Calculated properties

Compound & Space group & System & Theory & Remark & Result \\
\hline
H-covered Si(111) & - & reaction GaCl3(g) + H* → GaCl2* + HCl(g) (exchange with a surface group; the two bonds swap partners) at a surface Si atom, 1.15 nm² cell & transition-state theory on ωB97M-V//r²SCAN+rVV10 with a CCSD(T) cluster correction & not checked against measurements & log10 of the rate of crossing the barrier in s⁻¹ (from the gas at 1 Torr, per free site, 400 °C) -5.5; log10 of the rate of crossing the barrier in s⁻¹ (from the gas at 1 Torr, per free site, 600 °C) -3.7; log10 of the rate of crossing the barrier in s⁻¹ (from the gas at 1 Torr, per free site, 800 °C) -2.4; log10 of the rate of crossing the barrier in s⁻¹ (from the gas at 1 Torr, per free site, 1000 °C) -1.6; log10 of the rate constant of crossing the barrier in s⁻¹ (from the adsorbed state, 400 °C) 1.6; log10 of the rate constant of crossing the barrier in s⁻¹ (from the adsorbed state, 600 °C) 4.2 \\
β-Si3N4(0001) with 6.0 NH2 and 6.0 NH per nm² & - & Al atom (in C4H10Al; bonded to 2 C, and to 3 N of the surface) of the adsorbed product of the step N-H* + AlEt3 → N-AlEt2* + C2H6, coverage 0.67 per nm² & r²SCAN on r²SCAN+rVV10 geometries & the product may have lower forms & Bader charge of Al (ground state) 2.34 e; Bader charge of Al (with the core hole, counting its charge) 2.40 e; adsorbate's gain of Bader electrons with the core hole (which overstates the charge transfer) 0.42 \\
AlN & P63mc & Mg on Al's site at the threading mixed (a+c) dislocation, Burgers vector 1/3⟨11-23⟩, line along [0001], glide plane (1-100), lowest core structure found, one defect per 10.0 Å of line & HSE06 on r²SCAN geometries & not checked against measurements & most stable charge state (at the core, Fermi level at mid-gap) -1 e; most stable charge state (in the bulk, Fermi level at mid-gap) -1 e; transition level above the bulk valence band (+1/-1, at the core) 1.96 eV; transition level above the bulk valence band (0/-1, in the bulk) 0.65 eV \\
pristine TiN(100) & - & reaction WF6 → WF5* + F* at a full inhibitor layer of acetic acid (bound by AcOH → C2H3O2* + ½ H2; 5.6 per nm²), in-plane cell area 1.78 nm², pressure of the gas 10 Pa & transition-state theory on optB88-vdW//r²SCAN+rVV10 & not checked against measurements; from a constrained structure, not a true saddle; other bonds change too; the inhibitors move aside, over an unknown barrier; with estimated vibrations & log10 of the reverse rate constant in s⁻¹ (400 °C) 7.5 \\
amorphous multicomponent oxide with In, Ga and Zn cations in a mole ratio of 4:2:3 & - & Zn atom (bonded to 4 O; 3.64 Å from the defect) at an O vacancy (charge 0; the missing O was bonded to 2 In and 2 Ga; nearest metals Ga at 1.5 Å, Ga at 1.9 Å, In at 2.4 Å, In at 2.5 Å and Zn at 3.5 Å) & DFT-r2SCAN & not checked against measurements; a learned potential made the glass; it may ionize in a larger cell; with the core hole its sign may differ & initial-state Zn 1s binding-energy shift (relative to its element's mean in the defect-free film) 0.28 eV; initial-state Zn 1s binding-energy shift (relative to the same atom without the defect) -0.07 eV \\
4H-carborundum & - & complex formed by a carbon-site vacancy and a substitutional boron impurity at the silicon site, 4H polytype, charge +1, on the C site with 4 Si at 1.88 to 1.90 Å and the Si site with 4 C at 1.89 to 1.90 Å, atom: Si with 3 C at 1.86 to 1.87 Å, 1.9 Å from the defect & HSE06 ΔSCF on r²SCAN geometries & such values missed their lab check; the frozen core may make Si's shifts 10 to 20% too large & core-level Si 2p binding-energy shift (relative to the same site in the perfect crystal) 0.57 eV; core-level Si 2p binding-energy shift (relative to the mean over Si's sites in the perfect crystal) 0.55 eV \\
the reaction SiICH3* → SiCH3* + I* on Si-terminated hexagonal MoSi2(10-11) & - & - & optB88-vdW//rev-vdW-DF2 & the same calculation in rev-vdW-DF2 missed its lab check & activation barrier from the adsorbed reactant 0.34 eV \\
non-crystalline Ga-Zn oxide of metal composition Ga:Zn = 1:1 & - & Ga atom (bonded to 4 O; 3.21 Å from the defect) at an O vacancy (charge +2; the missing O was bonded to 1 Ga and 3 Zn; nearest metals Ga at 2.1 Å, Zn at 2.2 Å, Zn at 2.2 Å, Zn at 2.2 Å and Ga at 3.0 Å) & DFT-r2SCAN & not checked against measurements; a learned potential made the glass; includes a lasting rearrangement of the glass; without the cell's charged background, about 0.2 eV higher per unit of positive charge; with the core hole its sign may differ & initial-state Ga 1s binding-energy shift (relative to its element's mean in the defect-free film) 0.10 eV; initial-state Ga 1s binding-energy shift (relative to the same atom without the defect) -0.07 eV \\
bond scission of adsorbed CH$_3$C that gives CH$_2$C* and H* on ruthenium (0001) & - & - & optB88-vdW//rev-vdW-DF2 & not checked against measurements & reaction energy (each species adsorbed separately) -0.01 eV \\
OH-terminated α-cristobalite SiO$_2$(101) bearing 4.9 single Si–OH groups per square nanometer & - & surface O atom (bonded to H, and to Ge of the adsorbate; accepting an H bond from O, donating an H bond to O; 1.4 Å above the adsorbate-free surface's top heavy atom) beside reacted GeF4 (split into F3GeHO (with OH from the slab, with no bond to the surface) and F (on Si)), θ = 0.61 nm⁻² & r²SCAN on r²SCAN+rVV10 geometries & other products may be lower & Bader charge of O (ground state) -1.24 e; Bader charge of O (with the core hole, counting its charge) -0.76 e \\
gas-phase dissociative electron attachment e⁻ + GeMe2I → GeMeI + CH3⁻ & - & - & CCSD(T)//ωB97X-D3(BJ) & not checked against measurements & thermochemical threshold energy at 0 K 1.69 eV \\
gaseous RhCl3 & - & - & PW6B95-D3(BJ)//ωB97X-D3(BJ) & a ground state's spin is unsure & energy of the triplet relative to the singlet -3.1 kJ/mol; energy of the quintet relative to the singlet 22.2 kJ/mol \\